Within r2SCAN, orthorhombic Ni<sub>4</sub>B<sub>3</sub> is found to have a modulus of rigidity (G) of 119 GPa and a Young modulus of 313 GPa. MgAl<sub>3</sub> [R-3m, no. 166] was studied in PBEsol, where its modulus of rigidity (G) equals 32 GPa and its Young modulus equals 83 GPa.